Simulation summary

crystal; space group; functional; remark; transverse sound velocity v_t of the polycrystalline aggregate [km s⁻¹]; θ_D from the mean sound velocity [K]
Hf2Nb2CoNiGe4; Cm; PET-OMat-S (machine-learned potential); -; 2.715; 358.9
Cu2ZnGeTe2Se2; Fmm2; PET-MAD-S 1.6 (machine-learned potential); -; 2.111; 242.0
ordered GaP0.6Sb0.4; Imm2; PBEsol; -; 2.930; 339.6
La3MnGa3Ge2; P-62m; PBEsol; not the ground state; 2.539; 301.4
HfZr2Co; Cmc2_1; SevenNet-l3i5 (machine-learned potential); -; 1.535; 191.6
Ni4CuAuAl10; C2; PET-OMat-S (machine-learned potential); -; 2.991; 414.5
Mg6STeSe4; C2/m; PET-OMat-S (machine-learned potential); -; 3.117; 370.3
HfSc3Zn2Al6; R3m; PET-OMAD-S (machine-learned potential); -; 3.685; 470.6